Calculated properties

According to DFT (PBE), rhombohedral Ta4VC5 (R-3m, #166) has a cell parameter a of 3.136 Å and a lattice parameter c of 38.10 Å.

At the rev-vdW-DF2 level, cubic AlB3N4 (P-43m, #215) shows an enthalpy of formation of -1.15 eV per atom.

At the optB88-vdW level, a (100) film of Pt2Ni3 (approx. thickness: 8 Å, orientation: {211} (parent cubic basis), substitution: Au for outermost Pt) shows a net magnetic moment μ of 0.47 μB per atom.

As measured, In2O3 (Ia-3) has an electron affinity of 4.5 eV. According to TPSS, a (0001)-oriented surface of corundum-type indium(III) oxide (R-3c, #167) (thickness t = 4.9 Å) has an EA of 4.12 eV.

At the DFT (r2SCAN) level, a (100)-oriented surface of orthorhombic perovskite sodium antimonate (thickness t = 8.2 Å) shows a surface formation energy of 1.48 J/m2.

At the DFT (PBE) level, monoclinic NiAuSn6Bi2 (C2, #5) shows an enthalpy of formation of 0.01 eV per atom.

According to DFT (PBEsol), a (11-20)-oriented surface of hexagonal ZrSiC2 (P63mc, #186) (thickness t = 8.2 Å) has an E_vac − E_VBM of 3.71 eV.

At the DFT (PBEsol) level, a (11-20)-oriented surface of hexagonal KNbS2 (P63/mmc, #194) (thickness t = 6.8 Å) shows a surface formation energy of 1.10 J/m2.

According to HSE06@PBE, the (001) surface of perovskite BaZrS3 (Pnma) (6.9 Å film) has an EA of 3.82 eV.

At the DFT (PBEsol) level, cubic TiFeCo2 (Fm-3m, #225) shows a net magnetic moment μ of 1.29 μB per atom.

At the DFT (r2SCAN) level, a zinc-for-sodium substitution (next to 6 Li, 1 Se and 3 Te) in rhombohedral Na2Li2TeSe (R3m, #160) (doped with 12.5% zinc) (remark: doubtful) shows a total spin moment per cell of 0.089 μ_B and a largest on-site spin moment of 0.022 μ_B.

At the TPSS level, neutral interstitial boron in hcp palladium (P63/mmc, #194) (36-atom supercell) (remark: doubtful) shows a DOS within ~0.4 eV of EF of 1.491 states/eV per atom.